Calculated properties

Within HSE06 (partly with r2SCAN force constants) + T-matrix, Al incorporated on the Ga sublattice in zinc-blende gallium(III) antimonide (uncharged) (remark: not checked against measurements) is found to have a resonance frequency for phonon scattering of 2.7 THz.
the post-reaction complex for the gas-phase ligand metathesis SiH2Cl2 + Al(C2H5)3 → SiHCl2CH2CH3 + AlH(C2H5)2 (spin multiplicity 1) was studied in PW6B95-D3(BJ)//ωB97X-D3(BJ) (remark: not checked against measurements), where its H_rel (298 K, separated reactants as zero) equals -66.7 kJ mol⁻¹.
2H-stacked WS2 (P63/mmc) in which vanadium substitutes for 2% of the tungsten atoms (impurity density 3.7×10²⁰ cm⁻³) (bulk layered host at its undoped r2SCAN+rVV10 lattice constants, regularly spaced neutral dopants, without spin-orbit effects) was studied in LAK on r2SCAN+rVV10 geometries (remark: the same calculation in HSE06 missed its lab check), where its computed change in E_g on adding as many holes to the undoped host in jellium equals 0.002 eV, its optical effective mass for the same hole doping modelled by a uniform neutralising background instead of dopants equals 0.693 m_0 and its unscreened plasmon energy of the undoped host at matched hole density in a homogeneous neutralizing background equals 0.856 eV.
the gas-phase dissociative ionization e⁻ + ZnH(tBu) → Zn(tBu) + H⁺ + 2 e⁻ was studied in PBE0-D3(BJ)//ωB97X-D3(BJ) (remark: not checked against measurements), where its E_th (thermochemical, 0 K) equals 16.65 eV.
the reaction C6H6* → cyclo[CCHCHCHCHCH]* + H* on Si-terminated tetragonal MoSi2(112) was studied in rev-vdW-DF2 (remark: this method missed its lab check), where its energy barrier for the surface reaction from the adsorbed initial state equals 1.30 eV and its apparent activation barrier, referenced to the gas-phase reactant equals 0.43 eV.
Within HSE06 ΔSCF on r2SCAN geometries, a Ga atom (neighbours O at 1.85, 1.85 and 1.91 Å; H at 1.55 Å; nearest metal Ga at 2.73 Å; 1.55 Å from the defect) at interstitial H (charge -1; as H on metal; nearest metals Ga at 1.5 Å, Ga at 2.0 Å, Ga at 3.2 Å, Zn at 3.3 Å and Ga at 3.6 Å) in gallium zinc oxide (amorphous, 5 Ga per 1 Zn) (remark: not checked against measurements; a learned potential made the glass; usually not the lowest form at this charge; includes a lasting rearrangement of the glass; without the cell's charged background, about 0.2 eV higher per unit of positive charge) is found to have a Ga 2p binding energy relative to the average for gallium in the defect-free film of -0.04 eV.
Within r2SCAN+rVV10, Hf(NMe2)4 adsorbed on Ge(100)-(2×1), with one Cl on each dimer atom (coverage 0.78 × 10¹⁴ cm⁻², molecular state) (remark: the gap nearly closes, so it's sensitive to the cell and method; at best metastable, as a reacted form is lower in r2SCAN+rVV10) is found to have a net Bader charge of the adsorbate of 0.12 e and a vacuum-level change caused by the adsorbate of -0.46 eV.
An N atom (in C2H6N; bonded to 2 C, and to 2 Ru of the surface) of the adsorbed product of the step SiMe3(NMe2) → SiMe3* + NMe2* on bare Ru(0001) (coverage 0.99 per nm²) was studied in RPBE ΔSCF on r2SCAN+rVV10 geometries (remark: not checked against measurements; the product may have lower forms), where its N 1s core-electron binding energy shift (ΔCEBE) from N with 2 C and one Si as bonded neighbours in an isolated DMATMS molecule, adsorbate-free work function added equals -0.37 eV.
Within r2SCAN meta-GGA, Al occupying one Hf site in a monoclinic HfO2(010) stack with Mo(110) top and bottom electrodes and extra O at an areal density of 5.6 nm⁻² (distance to the outermost electrode plane 10.6 Å, interface 2, in HfO2 (monoclinic), coordination 7 O, sheet density 9.4×10¹³ cm⁻²) (remark: one site in one model; not checked against measurements) is found to have a formation energy with E_F pinned to the electrode's Fermi level, against fcc Al and hcp Hf of 2.35 eV.
Within r2SCAN meta-GGA, Ta incorporated on the Si sublattice in sinoite (disilicon dinitride oxide) (remark: the spin is unsure; this charge state isn't settled) is found to have a Ta local moment for q = 0 (PAW sphere) of 0.68 μ_B, a Ta local moment for q = -2 (PAW sphere) of 0.48 μ_B and a Ta local moment for q = -4 (PAW sphere) of 0.55 μ_B.
Methylsilane adsorbed on amorphous SiO2 with 4.1 OH per nm² (1.45 nm² cell) was studied in r2SCAN+rVV10 (remark: one patch of a glass that a learned potential made; the slab has a lower form), where its change in surface dipole moment per simulation cell upon adsorption (positive when its positive end faces outward) equals -0.04 e Å, its ZPE correction to the adsorption energy equals 0.02 eV and its harmonic-limit adsorption entropy at 250 °C, 1 bar equals -128 J/(mol K).
Within r2SCAN on r2SCAN+rVV10 geometries, a free-standing (011) slab of polar orthorhombic (Pca21) HfO2 with 8 cation layers (polar axis [001], 37 Å² surface cell with 1 × (N substituted for O on the P+ surface, H⁺ adsorbed on the P− surface)) (remark: not checked against measurements) is found to have a surface formation energy (mean of both faces, relative to the crystal and free NH3 and H2O at 0 K) of 1.97 J/m^2, an energy with respect to the bulk monoclinic (P21/c) phase and isolated NH3 and H2O molecules at 0 K of 632.2 meV per cation and a parent-crystal ΔE vs. bulk monoclinic (P21/c) of 61.7 meV per cation.
Within DFT-LDA, monolayer WS2 on monolayer MoS2 at 0° twist with AbA CaC stacking (stacking read from the bottom up, capitals denote anions, lattice-matched by strain, electrostatically doped in a symmetric double-gate geometry, carrier temperature 300 K, ions clamped) (remark: not checked against measurements) is found to have a relative electronic free energy at an electron concentration of 3×10¹³ cm⁻² (AbA BcB stacking as reference) of -0.54 meV per unit cell.
Within PBE0-D3(BJ)//ωB97X-D3(BJ), the gas-phase dissociative ionization e⁻ + Bi(NMe2)3 → Bi(NMe2)2 + NMe2⁺ + 2 e⁻ (remark: not checked against measurements; a ground state's spin is unsure; the ion is taken intact, though it has a lower isomer) is found to have an E_th (thermochemical, 0 K) of 10.53 eV.
An O atom (bonded to 2 In, 1 Ga and 1 Zn; 2.84 Å from the defect) at an O vacancy (charge 0; the missing O was bonded to 2 In, 1 Ga and 1 Zn; nearest metals Ga at 1.7 Å, In at 2.0 Å, In at 2.2 Å, Zn at 2.2 Å and Zn at 3.1 Å) in amorphous indium gallium zinc oxide with an atomic ratio of In:Ga:Zn = 2:1:1 was studied in r2SCAN meta-GGA (remark: not checked against measurements; a learned potential made the glass; it may ionize in a larger cell; with the core hole its sign may differ), where its O 1s binding energy shift in the initial-state approximation, relative to the O mean in the pristine film equals -0.05 eV and its initial-state O 1s core-level shift (CLS) from the same atom's binding energy in the pristine structure equals 0.13 eV.
Within r2SCAN on r2SCAN+rVV10 geometries, a surface O atom (bonded to H and In; accepting an H bond from O; 0.1 Å above the adsorbate-free surface's top heavy atom) beside intact adsorbed pyridine on InGaZnO4 (amorphous, 6.9 surface OH per nm²) (0.86 nm⁻² coverage) (remark: one small patch, and a learned potential made the glass; the surface is metastable, as it has a lower form; a bond of the surface opens) is found to have a ground-state Bader charge of O of -1.25 e and a Bader charge of O with the core hole (hole charge included) of -0.75 e.
bcc niobium metal was studied in RPBE + Boltzmann transport with electron-phonon scattering (remark: the phonons aren't converged), where its phonon-limited electrical resistivity at 295 K equals 17.7 uOhm cm and its EMFP at 295 K (ρλ product / phonon-limited resistivity) equals 2.27 nm.
The reaction Si-O + NH3 → Si-NH2 + H-O of one molecule with one Si-O bond in amorphous MgSiO3 (at one 1.65 Å bond picked for a low transition state, with the attacked Si bonded to 4 O, and the leaving O to 1 Si and 2 Mg at angles of 93° and 113° to the bond) was studied in r2SCAN on r2SCAN+rVV10 geometries (remark: the same calculation in r2SCAN+rVV10 missed its lab check on reaction energies; a learned potential made the glass; other bonds change too; the search is unsure in glasses with a metal), where its reaction energy relative to the gas-phase molecule and the pristine glass (negative = exothermic) equals 0.66 eV.
Within ωB97M-V/SMD//B3LYP-D4 with no outer waters, [AsCl2(OH)] dissolved in water (TPY-3 geometry, singlet spin state) is found to have a lowest As–Cl Wiberg bond index of 0.82, a highest Wiberg bond index (WBI) between As and Cl of 0.88 and a Wiberg bond index (WBI) between As and the hydroxo ligand of 0.86.
a shorted capacitor of tetragonal (P4mm) PbTiO3 (001) between SrO-ended SrRuO3(001) electrodes (17 cation planes thick, ending in TiO2, at -3% biaxial strain, cubic perovskite SrRuO3 strained to fit the film, abrupt single-domain model, at the interface that the polarization points away from) was studied in r2SCAN+rVV10 (remark: not checked against measurements), where its O(film)–Sr(electrode) contacts per unit interface area equals 28.3 per nm², its d_min(O_film–Sr_electrode) equals 2.53 Å, its ⟨d⟩ of O(film)–Sr(electrode) contacts equals 2.53 Å, its Ti(film)–O(electrode) contacts per unit interface area equals 7.1 per nm², its d_min(Ti_film–O_electrode) equals 2.58 Å and its ⟨d⟩ of Ti(film)–O(electrode) contacts equals 2.58 Å.
The etch step (*Ge)(*GeH)(*Si)SiH + H2O(g) → (*Ge)(*Si)SiH(OH) + *GeH2 (H2O breaking the Si-Ge dimer bond) on H-terminated Si0.5Ge0.5(100)-(2×1) surface with one H per dimer atom (initial bond lengths at one Si site: Si–H 1.49 Å, Si–Si 2.36 Å, Si–Ge 2.40 and 2.45 Å, cell area 1.22 nm²) was studied in transition-state theory on r2SCAN+rVV10 (remark: this method missed its lab check on barriers; one random arrangement of the alloy), where its log10 of the reaction rate per free site (s⁻¹) from the gas at 1 Torr and 25 °C equals -14.0, its log10 of the reaction rate per free site (s⁻¹) from the gas at 1 Torr and 250 °C equals -6.8, its log10 of the reaction rate per free site (s⁻¹) from the gas at 1 Torr and 600 °C equals -2.9, its log10(k/s⁻¹) from the adsorbed state at 25 °C equals -7.5 and its log10(k/s⁻¹) from the adsorbed state at 250 °C equals 0.5.
The reaction Si-C + H2O → Si-OH + H-C of one molecule with one Si-C bond in hydrogenated amorphous SiCN with 39 atomic percent hydrogen (simulated as Si36N22C28H54) (single site chosen for low TS energy, bond length: 1.91 Å, attacked Si coordination: 1 N + 3 C, leaving C coordination: 4 Si, angles to the bond at that C: 99°, 102°, 108°) was studied in rev-vdW-DF2 on r2SCAN+rVV10 geometries (remark: not checked against measurements; the glass is a bond-switching model), where its initial-state energy (molecule next to the bond) referenced to the free gas and the bare glass equals -0.17 eV.
the gas-phase ligand exchange via proton transfer NbCl5 + (CH3)2NNH2 → Nb(CH3N(CH3)NH)Cl4 + HCl was studied in CCSD(T)//ωB97X-D3(BJ) (remark: the same calculation in ωB97M-V missed its lab check on transition metals' reaction enthalpies), where its reaction enthalpy ΔH_r (298 K) equals -47.7 kJ mol⁻¹.
Within LC-ωPBE-D3(BJ)/SMD//B3LYP-D4, the cleavage of the Si–N bond of the silicon nitride cluster model Si(NHSiH3)2F-NHSiH3 by HF in aqueous solution (3 additional explicit water molecules, 1 M etchant, associative mechanism) (remark: this method missed its lab check; ωB97M-V's Si-N barriers are far below those from measured etch rates) is found to have an overall free-energy barrier ΔG‡ (25 °C, largest climb from the reactants or any earlier minimum) of 52.4 kJ mol⁻¹ and a log10 of the pseudo-first-order Eyring rate constant per bond in s⁻¹ at 25 °C and 1 mol/L etchant of 3.6.
gaseous B(SH)3⁻ (doublet, anion of: tris(sulfanyl)borane) was studied in ωB97X-D3(BJ) (remark: the ion is at best metastable), where its minimum center–ligand bond length r(B–S) equals 1.853 Å, its longest B–S distance from the central atom to a ligand equals 1.876 Å, its minimum S-B-S angle equals 112 deg and its largest S–B–S bond angle equals 119 deg.
Within r2SCAN+rVV10//rev-vdW-DF2, tetragonal Mo2B in I4/mcm (remark: not checked against measurements) is found to have a formation energy of -0.34 eV per atom. When it is measured, the formation enthalpy is -106.8 kJ/mol (tetragonal).
Within r2SCAN+rVV10, WF6 adsorbed on a-Si3N4 with 4.3 NH2/nm² and 4.3 NH/nm² (1.16 nm² supercell) (remark: not checked against measurements; one patch of a glass that a learned potential made; the adsorbed molecule has a nearly broken bond; the slab has a lower form) is found to have a non-dissociative adsorption energy (negative if bound) of -1.37 eV.
the decomposition of surface-bound SiClCH3 to surface-bound SiCH3 and chlorine adatom on Ir(111) was studied in RPBE//rev-vdW-DF2 (remark: not checked against measurements), where its ΔE of reaction with adsorbates at infinite separation equals -0.12 eV.
the H2O + clean bixbyite Y2O3(111) system (coverage 0.52 × 10¹⁴ cm⁻², molecular state) was studied in HSE06-D3//r2SCAN+rVV10 (remark: at best metastable, as a reacted form is lower in r2SCAN+rVV10), where its adsorption energy (negative if bound) equals -0.99 eV.
Within HSE06 on r2SCAN geometries, slip by 1/2[1-10] on (111) in SiC in F-43m (in the shuffle set, with 10×10²⁰ free holes per cm³) (remark: not checked against measurements) is found to have an unstable stacking energy, atoms relaxed only perpendicular to the fault plane of 4103 mJ/m².
Within HSE06-D3(BJ)//r2SCAN+rVV10, an inhibitor layer of (dimethylamino)trimethylsilane (bound by SiMe3(NMe2) → SiMe3(NMe2)*) on amorphous Al2O3 with 7.2 F per nm² (1.11 nm² cell) (remark: r2SCAN+rVV10 missed its lab check on layers' densities and losses; one more molecule would fit; one patch of a glass that a learned potential made; the slab has a lower form) is found to have a ΔE per molecule added, θ = 0 → 0.9 nm⁻² of -1.92 eV and a ΔE per molecule added, θ = 0.9 → 1.8 nm⁻² of -0.67 eV.
An ordered monolayer of the alcohol C10H5F17O (R-OH → RO* + H*, R = 1H,1H,2H,2H-perfluorodecyl, H* on a surface anion) on adsorbate-free monoclinic WO3(001) surface (2-molecule cell, 3.69 molecules/nm²) was studied in rev-vdW-DF2 (remark: this kind of calculation missed its lab check; such tilts were far too large; protons moved, so the layer isn't quite the equation's product), where its mean polar angle of the tail axes w.r.t. the surface normal equals 20 deg.